{"compound": "PtZnSb", "space_group": "F-43m", "system": "(110) surface", "method": "DFT (r2SCAN)", "surface energy [J/m²]": 0.85}
{"compound": "(011)-oriented Zn2SnO4 surface", "space_group": "#62", "method": "DFT (r2SCAN)", "surface energy [J/m²]": 0.78}
{"compound": "(100)-oriented Ga3SbTe3 surface", "space_group": "#8", "method": "r2SCAN+rVV10", "remark": "may be polar", "surface energy [J/m²]": 0.51}
{"compound": "(010)-oriented Sr2F5 surface", "space_group": "#72", "method": "r2SCAN+rVV10", "surface energy [J/m²]": 0.57}
{"compound": "(101)-oriented Cu2SnTe3 surface", "space_group": "#9", "method": "r2SCAN+rVV10", "surface energy [J/m²]": 0.43}
{"compound": "(10-12)-oriented Hf2NbMn8Al surface", "space_group": "#156", "method": "DFT (r2SCAN)", "surface energy [J/m²]": 2.18}
{"compound": "(10-10)-oriented Ce5Si3 surface", "space_group": "#193", "method": "r2SCAN+rVV10", "surface energy [J/m²]": 1.14}
{"compound": "(12-32)-oriented Ca7Ta12SiO38 surface", "space_group": "#146", "method": "DFT (r2SCAN)", "surface energy [J/m²]": 0.83}
{"compound": "BaBiO2(NO3)", "space_group": "#8", "system": "(13-1) facet", "method": "DFT (r2SCAN)", "surface energy [J/m²]": 0.40}
{"compound": "Ca8Ta11NbO38", "space_group": "P2", "system": "(201) surface", "method": "DFT (r2SCAN)", "surface energy [J/m²]": 1.05}
{"compound": "(302)-oriented o-Ni4B3 surface", "system": "no spin", "method": "DFT (r2SCAN)", "surface energy [J/m²]": 2.46}
{"compound": "Ca7NbSi2N9", "space_group": "P21/m", "system": "(101) surface", "method": "DFT (r2SCAN)", "surface energy [J/m²]": 1.04}
{"compound": "TiGeO4", "space_group": "Cmmm", "system": "(110) surface", "method": "r2SCAN+rVV10", "surface energy [J/m²]": 1.30}
{"compound": "(10-11)-oriented CrGe2 surface", "space_group": "#180", "method": "DFT (r2SCAN)", "surface energy [J/m²]": 0.83}
{"compound": "(001)-oriented Ag2MgSiS4 surface", "space_group": "#121", "method": "DFT (r2SCAN)", "remark": "may be polar", "surface energy [J/m²]": 1.19}
{"compound": "Co5Ga6", "space_group": "Immm", "system": "(123) surface", "method": "DFT (r2SCAN)", "surface energy [J/m²]": 1.54}
{"compound": "(211)-oriented ordered Ga0.9375Al0.0625N surface", "space_group": "#229", "method": "DFT (r2SCAN)", "surface energy [J/m²]": 1.54}
{"compound": "(10-11)-oriented ScAuGe surface", "space_group": "#186", "method": "DFT (r2SCAN)", "surface energy [J/m²]": 1.37}
{"compound": "(01-15)-oriented Y2Pt3Cu surface", "space_group": "#166", "method": "DFT (r2SCAN)", "surface energy [J/m²]": 1.54}
{"compound": "(101)-oriented PaMnSi2 surface", "space_group": "#62", "method": "r2SCAN+rVV10", "surface energy [J/m²]": 2.06}
{"compound": "(01-18)-oriented CdAlSbS surface", "space_group": "#160", "method": "DFT (r2SCAN)", "surface energy [J/m²]": 0.57}
{"compound": "(111)-oriented cubic Y2O3 surface", "method": "r2SCAN+U+rVV10", "surface energy [J/m²]": 1.23, "measured": "Y2O3 (cubic, Ia-3): mean surface energy 1.66 J/m² (surface enthalpy)"}
{"compound": "(100)-oriented CsSrH3 surface", "space_group": "#221", "method": "r2SCAN+rVV10", "surface energy [J/m²]": 0.37}
{"compound": "(40-3)-oriented Lu15ScO16Se8 surface", "space_group": "#8", "method": "DFT (r2SCAN)", "surface energy [J/m²]": 0.75}
{"compound": "(111)-oriented FeIn3 surface", "space_group": "#136", "system": "no spin", "method": "DFT (LDA)", "remark": "may be polar", "surface energy [J/m²]": 1.14}
{"compound": "Nb7Ga24Pb", "space_group": "P4/mmm", "system": "(112) surface", "method": "DFT (r2SCAN)", "remark": "perhaps lowered by a distortion", "surface energy [J/m²]": 0.96}
{"compound": "(102)-oriented LiMgAg3 surface", "space_group": "#123", "method": "DFT (r2SCAN)", "surface energy [J/m²]": 0.91}
{"compound": "(10-11)-oriented Zr4Al3 surface", "space_group": "#191", "method": "DFT (r2SCAN)", "surface energy [J/m²]": 2.02}
{"compound": "(510)-oriented ordered Cd0.2Zn0.8S surface", "space_group": "#36", "method": "DFT (r2SCAN)", "surface energy [J/m²]": 0.48}
{"compound": "(110)-oriented Cd2Ti3O8 surface", "space_group": "#12", "method": "DFT (r2SCAN)", "surface energy [J/m²]": 0.95}
{"compound": "(111)-oriented ScGe2 surface", "space_group": "#63", "method": "DFT (r2SCAN)", "surface energy [J/m²]": 0.95}
{"compound": "Hf2NbIn", "space_group": "Cmcm", "system": "(221) surface", "method": "r2SCAN+rVV10", "surface energy [J/m²]": 2.08}